{"formula": "molybdenum(III) oxide", "sg": "R-3c", "xc": "r2SCAN+U", "rms vibrational amplitude of molybdenum along a single axis at T = 0 K [Å]": 0.032, "rms vibrational amplitude of oxygen along a single axis at T = 0 K [Å]": 0.052}
{"formula": "Ba4Sb2O", "sg": "I4mm", "xc": "r2SCAN+rVV10", "rms vibrational amplitude of barium along a single axis at T = 0 K [Å]": 0.043, "rms vibrational amplitude of antimony along a single axis at T = 0 K [Å]": 0.042, "rms vibrational amplitude of oxygen along a single axis at T = 0 K [Å]": 0.069}
{"formula": "BaPdO3", "sg": "P63cm", "xc": "r²SCAN", "rms vibrational amplitude of barium along a single axis at T = 0 K [Å]": 0.039, "rms vibrational amplitude of palladium along a single axis at T = 0 K [Å]": 0.032, "rms vibrational amplitude of oxygen along a single axis at T = 0 K [Å]": 0.057}
{"formula": "CaLaAgF6", "sg": "P3", "xc": "r²SCAN", "rms vibrational amplitude of silver along a single axis at T = 0 K [Å]": 0.064, "rms vibrational amplitude of calcium along a single axis at T = 0 K [Å]": 0.049, "rms vibrational amplitude of lanthanum along a single axis at T = 0 K [Å]": 0.033, "rms vibrational amplitude of fluorine along a single axis at T = 0 K [Å]": 0.063}
{"formula": "PtSnS", "sg": "Pca21", "xc": "r²SCAN", "rms vibrational amplitude of platinum along a single axis at T = 0 K [Å]": 0.028, "rms vibrational amplitude of tin along a single axis at T = 0 K [Å]": 0.033, "rms vibrational amplitude of sulfur along a single axis at T = 0 K [Å]": 0.045}
{"formula": "RbPdAlF6", "sg": "Pnma", "xc": "r²SCAN", "rms vibrational amplitude of rubidium along a single axis at T = 0 K [Å]": 0.061, "rms vibrational amplitude of palladium along a single axis at T = 0 K [Å]": 0.038, "rms vibrational amplitude of aluminum along a single axis at T = 0 K [Å]": 0.045, "rms vibrational amplitude of fluorine along a single axis at T = 0 K [Å]": 0.067}
{"formula": "SmMnSbO", "sg": "P4/nmm", "xc": "r²SCAN", "rms vibrational amplitude of samarium along a single axis at T = 0 K [Å]": 0.034, "rms vibrational amplitude of manganese along a single axis at T = 0 K [Å]": 0.047, "rms vibrational amplitude of antimony along a single axis at T = 0 K [Å]": 0.039, "rms vibrational amplitude of oxygen along a single axis at T = 0 K [Å]": 0.055}
{"formula": "RbK2Mn2F7", "sg": "I4/mmm", "xc": "r2SCAN+U", "rms vibrational amplitude of rubidium along a single axis at T = 0 K [Å]": 0.049, "rms vibrational amplitude of potassium along a single axis at T = 0 K [Å]": 0.066, "rms vibrational amplitude of manganese along a single axis at T = 0 K [Å]": 0.043, "rms vibrational amplitude of fluorine along a single axis at T = 0 K [Å]": 0.076}
{"formula": "Zn3MnS4", "sg": "P3m1", "xc": "r²SCAN", "rms vibrational amplitude of zinc along a single axis at T = 0 K [Å]": 0.048, "rms vibrational amplitude of manganese along a single axis at T = 0 K [Å]": 0.051, "rms vibrational amplitude of sulfur along a single axis at T = 0 K [Å]": 0.051}
{"formula": "LaCu3S3", "sg": "P-31m", "xc": "r²SCAN", "rms vibrational amplitude of lanthanum along a single axis at T = 0 K [Å]": 0.035, "rms vibrational amplitude of copper along a single axis at T = 0 K [Å]": 0.054, "rms vibrational amplitude of sulfur along a single axis at T = 0 K [Å]": 0.050}
{"formula": "V3MoS8", "sg": "Cm", "xc": "r2SCAN+rVV10", "rms vibrational amplitude of vanadium along a single axis at T = 0 K [Å]": 0.040, "rms vibrational amplitude of molybdenum along a single axis at T = 0 K [Å]": 0.034, "rms vibrational amplitude of sulfur along a single axis at T = 0 K [Å]": 0.047}
{"formula": "Cu2SiS3", "sg": "Fdd2", "xc": "r²SCAN", "rms vibrational amplitude of copper along a single axis at T = 0 K [Å]": 0.053, "rms vibrational amplitude of silicon along a single axis at T = 0 K [Å]": 0.048, "rms vibrational amplitude of sulfur along a single axis at T = 0 K [Å]": 0.049}
{"formula": "Ba2Zr7O16", "sg": "R-3", "xc": "r²SCAN", "rms vibrational amplitude of barium along a single axis at T = 0 K [Å]": 0.033, "rms vibrational amplitude of zirconium along a single axis at T = 0 K [Å]": 0.032, "rms vibrational amplitude of oxygen along a single axis at T = 0 K [Å]": 0.055}
{"formula": "LaUO2Cl2", "sg": "P4mm", "xc": "r2SCAN+U", "rms vibrational amplitude of lanthanum along a single axis at T = 0 K [Å]": 0.033, "rms vibrational amplitude of uranium along a single axis at T = 0 K [Å]": 0.030, "rms vibrational amplitude of oxygen along a single axis at T = 0 K [Å]": 0.058, "rms vibrational amplitude of chlorine along a single axis at T = 0 K [Å]": 0.057}
{"formula": "Zr4GaC2", "sg": "Cmcm", "xc": "r²SCAN", "rms vibrational amplitude of zirconium along a single axis at T = 0 K [Å]": 0.033, "rms vibrational amplitude of gallium along a single axis at T = 0 K [Å]": 0.040, "rms vibrational amplitude of carbon along a single axis at T = 0 K [Å]": 0.055}
{"formula": "Ba4NdMn3O12", "sg": "R-3m", "xc": "r2SCAN+U", "rms vibrational amplitude of barium along a single axis at T = 0 K [Å]": 0.040, "rms vibrational amplitude of neodymium along a single axis at T = 0 K [Å]": 0.032, "rms vibrational amplitude of manganese along a single axis at T = 0 K [Å]": 0.037, "rms vibrational amplitude of oxygen along a single axis at T = 0 K [Å]": 0.064}